r2SCAN meta-GGA predicts that a monoclinic Pb₈BiIn₁₅O₄₀(010) slab [Cm, no. 8] has a surface energy of 0.8 J/m².

r2SCAN meta-GGA predicts that a cubic LiCa₄B₃N₆(310) slab [Im3̄m, no. 229] has a surface energy of 1.4 J/m².

r2SCAN meta-GGA gives a tetragonal Ga₂AsS(103) slab [P4/mmm, no. 123] a surface energy of 0.3 J/m².

r2SCAN meta-GGA gives the (151) surface of ScPd3Au2 [Cmmm] a surface energy of 1.4 J/m².

r2SCAN+rVV10 gives the (100) surface of Ca3Ag3Zn8 [Immm] a surface energy of 1.2 J/m².

r2SCAN meta-GGA predicts that a rhombohedral In₇Te₁₀(022̄1) slab [R32, no. 155] has a surface energy of 0.3 J/m².

r2SCAN meta-GGA predicts that a tetragonal Ag₃SiTe₄(114) slab [I4̄2m, no. 121] has a surface energy of 0.3 J/m².

r2SCAN meta-GGA gives a cubic Tb₃InC(100) slab [Pm3̄m, no. 221] a surface energy of 1.2 J/m².

r2SCAN+rVV10 predicts that a triclinic Pd₄Ag₇Au(12̄1) slab [P1̄, no. 2] has a surface energy of 1.4 J/m².

r2SCAN+rVV10 predicts that the (100) surface of MgZn2O3 [Cmc21] has a surface energy of 1.4 J/m².

r2SCAN meta-GGA gives a monoclinic CsBi₄Se₇(203̄) slab [C2/m, no. 12] a surface energy of 0.2 J/m².

r2SCAN meta-GGA predicts that a cubic Ga₁₅PN₁₆(321) slab [Im3̄m, no. 229] (remark: perhaps lowered by a distortion) has a surface energy of 0.8 J/m².

r2SCAN meta-GGA gives the (10-17) surface of Ba2NF [R-3m] a surface energy of 0.4 J/m².

r2SCAN+U gives a triclinic Fe₇In(PO₄)₈(101̄) slab [P1, no. 1] (remark: perhaps lowered by a distortion) a surface energy of 0.7 J/m².

DFT (PBEsol) predicts that an orthorhombic strontium plumbate(010) slab has a surface energy of 0.9 J/m².

r2SCAN meta-GGA predicts that the (210) surface of A15 V3As [Pm-3n] has a surface energy of 2.5 J/m².